crystal & space group & method & 11 component of the elastic stiffness tensor in Voigt notation [GPa] & 12 component of the elastic stiffness tensor in Voigt notation [GPa] & 13 component of the elastic stiffness tensor in Voigt notation [GPa] & 22 component of the elastic stiffness tensor in Voigt notation [GPa] & 23 component of the elastic stiffness tensor in Voigt notation [GPa] & 33 component of the elastic stiffness tensor in Voigt notation [GPa] \\
\hline
Sc6Mg5Zn & Cmmm & DFT (r2SCAN) & 118 & 0.8 & 47.7 & 115 & 48.7 & 66.2 \\
Bi$_{2}$PdPtSr & P2$_{1}$/m & r²SCAN+rVV10 & 108 & 61.8 & 73.9 & 104 & 68.4 & 106 \\